Simulation summary

When an interstitial carbon atom (C_i) in distorted infinite-layer CaFeO2 is calculated with r²SCAN+U, the net cell magnetic moment change ΔM for one added C atom is 2 μB.

When an interstitial carbon atom (C_i) in YZr3N4 in Pm-3m, cubic is calculated with r2SCAN meta-GGA, the net cell magnetic moment change ΔM for one added C atom is 0.00 μB.

When interstitial C in ScHf3N4 in Pm-3m is calculated with r2SCAN meta-GGA, the net cell magnetic moment change ΔM for one added C atom is 0.00 μB.

We ran r2SCAN meta-GGA on an interstitial carbon atom (C_i) in Ti4N3 in R-3m, rhombohedral and found that its net cell magnetic moment change ΔM for one added C atom is 0.00 μB.

We ran r2SCAN meta-GGA on interstitial C in Ruddlesden-Popper Ba2ZrO4 in I4/mmm and found that its net cell magnetic moment change ΔM for one added C atom is 2 μB.

We ran r2SCAN meta-GGA on an interstitial carbon atom (C_i) in Sc3Zr5N8 in R-3m, rhombohedral and found that its net cell magnetic moment change ΔM for one added C atom is 0.00 μB.

We ran r2SCAN meta-GGA on an interstitial carbon atom (C_i) in ScHf4N5 in R-3m, rhombohedral and found that its net cell magnetic moment change ΔM for one added C atom is 0.00 μB.

When interstitial C in BaGdO2 in R-3m is calculated with r2SCAN meta-GGA, the net cell magnetic moment change ΔM for one added C atom is 0.11 μB.

We ran r2SCAN meta-GGA on an interstitial carbon atom (C_i) in SrNb8O14 in Pbam, orthorhombic and found that its net cell magnetic moment change ΔM for one added C atom is 0.00 μB.

We ran r2SCAN meta-GGA on an interstitial carbon atom (C_i) in CaAl2O4-II and found that its net cell magnetic moment change ΔM for one added C atom is 0.00 μB.

When an interstitial carbon atom (C_i) in Ba5Ga6O14 in Cmc2_1, orthorhombic is calculated with r2SCAN meta-GGA, the net cell magnetic moment change ΔM for one added C atom is 0.00 μB.